Al5CuPt [Cm, no. 8] | r2SCAN | mean Pt-site bond distance (CN = 11): 2.689 Å